the gas-phase dissociative ionization e⁻ + Hthd → (CH3)2CC(OH)CHC(O)C(CH3)3⁺ (rearranged) + CH3 + 2 e⁻, parent molecule: 2,2,6,6-tetramethyl-3,5-heptanedione (enol) | PBE0-D3(BJ)//ωB97X-D3(BJ) | thermochemical threshold at 0 K 8.72 eV
the gas-phase dissociative ionization e⁻ + MoBr(CO) → MoBr⁺ + CO + 2 e⁻ | ωB97M-V//ωB97X-D3(BJ) (remark: not checked against measurements) | thermochemical threshold at 0 K 9.26 eV